## hydroxylated (001) face of monoclinic-phase HfO<sub>2</sub> bearing 7.6 bridging OH groups per square nanometer, N atom (in C12H29N3Ta; bonded to C and Ta) of the adsorbed product of the step O-H* + Ta(NtBu)(NEt2)3 → O-Ta(NtBu)(NEt2)2* + HNEt2, adsorbed at a surface density of 0.95 × 10¹⁴ per cm²
r2SCAN on r2SCAN+rVV10 geometries results
remark: the product may have lower forms
N Bader charge (ground state): -1.23 e
Q<sub>Bader</sub> of N (final state, incl. core-hole charge): -1.12 e
gain in QTAIM electron population of the adsorbate due to the core hole (exaggerates the charge transfer): 0.21

## P_Si + H near the Si<sub>4</sub>O<sub>5</sub>N<sub>2</sub>/Si(001) interface, in the silicon, 1.0 Å away from interface 1
r²SCAN results
remark: one site in one model; not checked against measurements
E<sub>b</sub>(H) at constant q = +1 (vs. free H atom, E<sub>b</sub> > 0 means bound): 1.83 eV
E<sub>b</sub>(H) at constant q = 0 (vs. free H atom, E<sub>b</sub> > 0 means bound): 3.01 eV
H binding energy with respect to the isolated atom, Fermi energy at the valence-band edge of Si (positive if binding is favourable): 2.17 eV
hydrogen binding energy referenced to the free atom for a Fermi level in the middle of the silicon band gap (positive when bound): 2.55 eV
energy gained on binding a free hydrogen atom when the Fermi level lies at the conduction band minimum of silicon: 2.92 eV

## GaAs (F-43m), interstitial F at the As core of the 90° Shockley partial, Burgers vector 1/6⟨112⟩, line along ⟨110⟩, glide plane (111), core structure: glide set, with the double-period reconstruction, one defect per 16.0 Å of line
dielectric-dependent r2SCAN hybrid on r2SCAN geometries results
remark: the same calculation in r2SCAN missed its lab check in Si; includes the potential of a charged line, which depends on the cell
binding energy to the dislocation in charge state -1 (positive = attractive): 1.00 eV

## amorphous In-Ga mixed oxide with a molar In-to-Ga ratio of 1:5, Ga atom (bonded to 5 O; 2.35 Å from the defect) at interstitial H (charge -1; as H on metal; nearest metals Ga at 1.6 Å, Ga at 2.3 Å, Ga at 2.4 Å, Ga at 2.8 Å and Ga at 3.0 Å)
HSE06 on r2SCAN geometries results
remark: such values missed their lab check; a learned potential made the glass; usually not the lowest form at this charge
C_Q(⁷¹Ga): 15.8 MHz